Computed values

Calculations on Mn$_{3}$RhN (Pm$\bar{3}$m) (P = 12 GPa) with PET-OMat-S (machine-learned potential) (remark: without LO-TO splitting) yield a maximum zone-center phonon frequency (no LO-TO splitting) of 649 cm^-1. When AlP (F-43m) is measured, the zone-centre TO phonon is 54.6 meV (300 K). Calculations on B3 AlP with PET-MAD-S 1.6+D3(BJ) (machine-learned potential) (remark: without LO-TO splitting) yield a maximum zone-center phonon frequency (no LO-TO splitting) of 441 cm^-1. Calculations on SiGe$_{7}$ (P3m1) with MACE-MPA-0 (machine-learned potential) (remark: without LO-TO splitting) yield a maximum zone-center phonon frequency (no LO-TO splitting) of 343 cm^-1. Calculations on Pb2FeSnO6 (P4/mmm, tetragonal) with MACE-MPA-0 (machine-learned potential) (remark: without LO-TO splitting) yield a maximum zone-center phonon frequency (no LO-TO splitting) of 666 cm^-1.